When rhombohedral Mn1 Sc3 Se8 Tl4 (R-3m) is calculated with r2SCAN+rVV10, the formation energy per atom is -1.25 eV atom⁻¹.
We ran r2SCAN meta-GGA on trigonal In1 O6 Ta1 Zr1 (P-31c) and found that its formation energy per atom is -2.90 eV atom⁻¹.
When orthorhombic Ir1 Pd1 Zr4 (Cmmm) is calculated with r2SCAN meta-GGA, the formation energy per atom is -0.60 eV atom⁻¹.
We ran r2SCAN meta-GGA on trigonal Ag2 As2 Ca1 Sr1 (P-3m1) and found that its formation energy per atom is -0.89 eV atom⁻¹.
We ran r2SCAN+rVV10 on orthorhombic Br1 Cl3 Cs2 Sr1 (Immm) and found that its formation energy per atom is -2.45 eV atom⁻¹.
We ran r2SCAN meta-GGA on monoclinic Ca3 Cu1 Pd1 (P2_1/m) and found that its formation energy per atom is -0.35 eV atom⁻¹.
When monoclinic As1 La6 S3 Se2 (C2/m) is calculated with r2SCAN+rVV10, the formation energy per atom is -2.31 eV atom⁻¹.
When rhombohedral Ca2 Ni1 Rh3 (R-3m) is calculated with r2SCAN meta-GGA, the formation energy per atom is -0.40 eV atom⁻¹.
When monoclinic H6 N3 O1 P1 (P2_1/c) is calculated with r2SCAN+rVV10, the formation energy per atom is -0.69 eV atom⁻¹.
When monoclinic O47 W17 (P2/m) is calculated with r2SCAN+U, the formation energy per atom is -2.18 eV atom⁻¹.
We ran r2SCAN meta-GGA on Ta5W5Mo2 (C2/m) and found that its formation energy per atom is -0.12 eV atom⁻¹.
We ran r2SCAN meta-GGA on rhombohedral Al3 Cs1 F12 K2 (R-3m) and found that its formation energy per atom is -3.60 eV atom⁻¹.